First-principles data

* 2H-MoS<sub>2</sub>:Re (P63/mmc, 12.5% Mo-site substitution, [Re] = 2.3×10²¹ cm⁻³), bulk layered crystal, periodic array of neutral dopants, at the undoped r2SCAN+rVV10 lattice, no spin-orbit coupling: LAK on r2SCAN+rVV10 geometries (remark: the same calculation in HSE06 missed its lab check; the sampled k-points may miss some valleys) optical effective mass (undoped host with as many electrons in jellium) 0.832 m_e, unscreened plasma energy (undoped host with as many electrons in jellium) 1.95 eV
* P-4m2 Si<sub>3</sub>Ge doped with 1.5×10²¹ cm⁻³ Te (4.17% of the Si sites), ordered alloy, periodic array of neutral dopants, site beside 2 Si and 2 Ge, at the undoped r2SCAN lattice, site symmetry mm2, no spin-orbit coupling: LAK on r2SCAN geometries (remark: the same calculation in HSE06 missed its lab check; another form is close in energy, and other methods may prefer it) optical effective mass (undoped host with as many electrons in rigid bands) 0.470 m_e, unscreened plasma energy (undoped host with as many electrons in rigid bands) 2.97 eV